compound  system  method  remark  result
Mo growth on Mo(110) by thermal ALD, half-cycle A: Mo(C₆H₆)(CO)₃, half-cycle B: (CH₃)₃CNH₂  doses: 10 Pa for 2 s then 100 Pa for 10 s, with 5 s purges  a mean-field microkinetic model on rev-vdW-DF2 (worse than guessing on published processes)  this model missed its lab check; the model has no sink for the precursor's carbon, so any that stays limits growth; no growth of Mo, with solid MoC favoured; that may be false, as this functional puts deposition too far uphill; the lack of growth may be false, as a ligand can't leave in the model  net Mo growth per cycle at 100 °C 0.00 atoms/nm²
thermal ABC-type ALD of Mo₃Si (A = MoI₄, B = Si₂Cl₆, C = H₂) on Si-terminated Mo₃Si(110)  doses: 10 Pa for 2 s then 100 Pa for 10 s then 100 Pa for 10 s, with 5 s purges  a mean-field microkinetic model on RPBE//rev-vdW-DF2 (worse than guessing on published processes)  this model missed its lab check; growth from the precursor alone may be false; no growth of Mo3Si; that may be false, as this functional puts deposition too far uphill; not yet steady  net Mo growth per cycle at 100 °C 0.13 atoms/nm²; net Si growth per cycle at 100 °C 0.00 atoms/nm²
thermal ALD cycle Mo(PF₃)₆ → purge → Si₃H₈ → purge for MoSi₂ on Si-terminated MoSi₂(112) of the tetragonal phase  doses: 10 Pa for 2 s then 100 Pa for 10 s, with 5 s purges  a mean-field microkinetic model on RPBE//rev-vdW-DF2 (worse than guessing on published processes)  this model missed its lab check; saturation is unsure, as dense layers rebuild the surface; no growth of MoSi2; that may be false, as this functional puts deposition too far uphill  net Mo growth per cycle at 400 °C 0.00 atoms/nm²; net Si growth per cycle at 400 °C 0.00 atoms/nm²